DFT results

At the HSE06 ΔSCF on r²SCAN+rVV10 geometries level, a surface O atom (bonded to H and Si, and to B of the adsorbate; 3.3 Å below the adsorbate-free surface's top heavy atom) beside intact adsorbed BCl3 on α-cristobalite SiO2(101) with OSiMe3 and OH coverages of 2.4 and 2.4 nm⁻² (surface coverage 0.61 nm⁻²) (remark: its lab check passed, but had no case like this; one of several forms of this termination; at best metastable, as a reacted form is lower) shows an O 1s core-electron binding energy (CEBE) from the adsorbate-free substrate's vacuum level on a scale anchored to one measured line of 539.74 eV and an oxygen 1s core-electron binding energy shift (ΔCEBE) from the same level in the substrate of 2.52 eV.